| Compound | Symmetry | Case | Method | Result |
|---|---|---|---|---|
| HfAgZn2 | Fm-3m, #225 | - | N12 | lowest optical-branch frequency at the BZ center (negative for an imaginary mode) 119.8 cm^-1; 589 nm reflectivity 48.77 %; refractive index at 589 nm 2.953; extinction coefficient k at 589 nm 2.726; refractive index at 193 nm 1.645; extinction coefficient k at 193 nm 2.364 |
| LuCu2GeP | I4mm, #107 | - | PET-OMat-S (machine-learned potential) | lowest optical-branch frequency at the BZ center (negative for an imaginary mode) -41.53 cm^-1 |
| Y5Zr3N8 | R-3m | - | DFT (PBEsol) | lowest optical-branch frequency at the BZ center (negative for an imaginary mode) 149.6 cm^-1 |
| Sc2AsSe | Pmmn, #59 | - | DFT (PBEsol) | lowest optical-branch frequency at the BZ center (negative for an imaginary mode) 87.68 cm^-1 |
| Cs2AgRhF6 | Fm-3m, #225 | - | LDA+U | lowest optical-branch frequency at the BZ center (negative for an imaginary mode) 72.26 cm^-1 |
| niccolite (nickel arsenide) | - | ε_biax = +3% in the (10-10) plane, all other strains zero | DFT-LDA | lowest optical-branch frequency at the BZ center (negative for an imaginary mode) 92.41 cm^-1 |
| Ta2Cr3Cu | R-3m | - | PET-OMat-S (machine-learned potential) | lowest optical-branch frequency at the BZ center (negative for an imaginary mode) 138.5 cm^-1 |
| TiTa2NbO8 | C222, #21 | - | SevenNet-l3i5 (machine-learned potential) | lowest optical-branch frequency at the BZ center (negative for an imaginary mode) -167.4 cm^-1 |
| Ba2Zn7Sn | P-4m2 | - | PET-OMat-S (machine-learned potential) | lowest optical-branch frequency at the BZ center (negative for an imaginary mode) 33.34 cm^-1 |
| Zr4C2PSe | P-6m2 | - | HSE06 hybrid DFT | lowest optical-branch frequency at the BZ center (negative for an imaginary mode) 107.8 cm^-1 |
| Ba4TiSn2RuO12 | R-3m, #166 | - | MACE-MPA-0+D3(BJ) (machine-learned potential) | lowest optical-branch frequency at the BZ center (negative for an imaginary mode) -35.58 cm^-1 |
| C6HF2N3O6 | C2, #5 | - | rVV10 | lowest optical-branch frequency at the BZ center (negative for an imaginary mode) 25.41 cm^-1 |
| Pb4HgS5 | I4/mmm, #139 | - | PET-MAD-S 1.6 (machine-learned potential) | lowest optical-branch frequency at the BZ center (negative for an imaginary mode) -51.10 cm^-1 |
| C10H6N4O4 | Fmmm, #69 | under 0.5 GPa pressure | rVV10 | lowest optical-branch frequency at the BZ center (negative for an imaginary mode) 84.36 cm^-1 |
| GaLuO3 | P2/m, #10 | - | SevenNet-0+D3(BJ) (machine-learned potential) | lowest optical-branch frequency at the BZ center (negative for an imaginary mode) -106.5 cm^-1 |
| WPt7 | Fm-3m, #225 | - | MACE-MPA-0 (machine-learned potential) | lowest optical-branch frequency at the BZ center (negative for an imaginary mode) 57.13 cm^-1 |